Simulation summary

F_i in bcc Mo at the asymmetric Σ75 GB (3 -4 0)/(2 -11 10), 52.2°, site ranked 16 of 129 from the most stable by a learned potential, 0.67 solute atoms per nm² / r²SCAN (remark: not checked against measurements) / segregation energy from its most stable site in bulk Mo (negative if bound) -2.65 eV